Computed values

Crystal, Symmetry, observed, Functional, Formation energy [eV/atom]
tetragonal Mg6GeSb, "P4/nmm, no. 129", -, vdW-DF-cx, -0.20
BaZnGa, P-6m2, -, DFT (r2SCAN), -0.37
orthorhombic ordered InSe0.25S0.75, "Pmn2_1, no. 31", -, r2SCAN+rVV10, -0.55
ReRuAl, P4mm, -, DFT (PBEsol), -0.33
alpha-SnTe, -, SnTe (Fm-3m): formation enthalpy -59.4 kJ/mol, DFT (r2SCAN), -0.27
Mg6SnS8, Fm-3m, -, hybrid DFT (HSE06), -1.36
rhombohedral Cs2Pd3PtSe6, "R-3m, no. 166", -, DFT (r2SCAN), -0.77
monoclinic Hg3As4O8, "P2_1/c, no. 14", -, r2SCAN+rVV10, -0.97
trigonal MnAl2Sb2Te, "P3m1, no. 156", -, r2SCAN+rVV10, -0.31
rhombohedral LiAlW4Si7N16, "R-3m, no. 166", -, DFT (r2SCAN), -1.12
monoclinic ordered In0.75Ga0.25Se0.125S0.875, "Pm, no. 6", -, r2SCAN+rVV10, -0.69
Sc3Ga2Al6Ge, C2/m, -, DFT (r2SCAN), -0.46